Q: What does HSE06 at r²SCAN's lattice give for the N(i) defect in Si (charge -1, C2 symmetry, local vibrational mode: the highest of 2, an asymmetric Si-N-Si stretch)?
A: The ω_harm (64-site cell, 1 k-point) is 1204 cm⁻¹.

Task: estimate the GGA-PBEsol result for the band of the antisymmetric C-H stretch of CH3 bonded to C (5 modes per cell) at the reacting site after the step N-H* + Hf(NEtMe)4 → N-Hf(NEtMe)3* + HNEtMe on alpha-cristobalite SiO2 (101) surface carrying 4.9 × 10¹⁴ NH2/cm² (supercell cross-section 1.6 nm²) (remark: such values missed their lab check in r2SCAN+rVV10; one of several forms of this termination; the product may have lower forms).
Answer: harmonic vibrational frequency (intensity-weighted average) 3020 cm⁻¹

Q: What does r²SCAN+rVV10 give for a loss peak (mostly the scissor of NH2 bonded to Si) in the infrared difference spectrum (after less before, reacting groups only, field normal to the surface, 20 cm-1 line width) of the step N-H* + Hf(NMe2)4 → N-Hf(NMe2)3* + HNMe2 on β-Si3N4(0001) with 6.0 NH2 and 6.0 NH per nm² (1.5 nm² cell) (remark: such values missed their lab check in r2SCAN+rVV10; the product may have lower forms)?
A: The harmonic frequency is 1535 cm⁻¹.

Task: estimate the RPBE at r²SCAN's lattice result for the C(O)-H(i) complex in monoclinic HfO2 (No. 14) (charge +3, at a 3-fold site of O, C1 symmetry, local vibrational mode: the 3rd highest of 5, a bend or wag of H across its bond to C).
Answer: harmonic vibrational frequency 1142 cm⁻¹

Q: What does HSE06 at r²SCAN's lattice give for F on O's site next to Si on Hf's site in HfSiO4 (I41/amd) (charge -1, C1 symmetry, local vibrational mode: the only one, mainly a stretch of Si-F, in a phonon gap) (remark: its lab check passed, but had no case like this)?
A: The harmonic vibrational frequency is 837 cm⁻¹.

Q: What does GGA-PBEsol give for the band of the rock of SiH3 bonded to O (mixed with the bend of OH bonded to two Al; the higher in wavenumber of 2 such; one mode per cell) at the reacting site after the step O-H* + SiH3(NSi2H6) → O-SiH3* + disilazane on hydroxylated α-Al2O3(0001) surface with 15.3 bridging OH groups per nm² (supercell cross-section 1.4 nm²) (remark: such values missed their lab check in r2SCAN+rVV10; the product may have lower forms)?
A: The harmonic frequency is 762 cm⁻¹.

Q: What does rev-vdW-DF2 give for the band of the Ge-H stretch of GeH bonded to three Ge (3 modes per cell) at the reacting site after the step Ge-H* + Hf(NMe2)4 → Ge-Hf(NMe2)3* + HNMe2 on H-passivated Ge(100)-2×1 surface made up of H–Ge–Ge–H dimers (supercell cross-section 1.3 nm²) (remark: the product may have lower forms)?
A: The harmonic vibrational frequency (intensity-weighted average) is 1931 cm⁻¹.

Q: What does ωB97X-D3(BJ) give for gaseous WH2F (name: fluorodihydridotungsten)?
A: The harmonic vibrational frequency of mode 1 of 6 (ascending order) is 262 cm⁻¹, the harmonic vibrational frequency of mode 2 of 6 (ascending order) is 461 cm⁻¹, the harmonic vibrational frequency of mode 3 of 6 (ascending order) is 636 cm⁻¹, the harmonic vibrational frequency of mode 4 of 6 (ascending order) is 710 cm⁻¹, the harmonic vibrational frequency of mode 5 of 6 (ascending order) is 1980 cm⁻¹ and the harmonic vibrational frequency of mode 6 of 6 (ascending order) is 1995 cm⁻¹.